Simulation summary

Task: estimate the r²SCAN result for Ni2Al3 (I4/mmm, tetragonal).
Answer: volume 12.4 Å^3/atom

Task: estimate the GLLB-SC result for PbB2ZrO6 (R-3, rhombohedral) (4 GPa).
Answer: calculated direct band gap 6.990 eV

Q: What does PET-OMAD-S (machine-learned potential) give for Mg2BeZn2Te5 (I-4m2) (-0.8% uniaxial strain along [110])?
A: The strain-induced change in total energy is 0.183 meV/atom and the σ_uniaxial (tensile > 0) is -0.260 GPa.

Q: What does r²SCAN give for HgZn3S4 (P3m1, trigonal) (+1% (0001) biaxial strain) (remark: doubtful)?
A: The average high-frequency dielectric constant is 6.125 and the orientationally averaged refractive index in the long-wavelength limit is 2.475.